{"compound": "low-density a-InGaZnO4 model with ρ = 5.24 g·cm⁻³", "system": "O atom (bonded to 2 In and 2 Zn at 2.02 to 2.23 Å), melt-quench model no. 4, without defects", "method": "r²SCAN with semicore states", "remark": "such values missed their lab check; a learned potential made the glass", "¹⁷O NMR quadrupolar coupling parameter C_Q [MHz]": 1.56}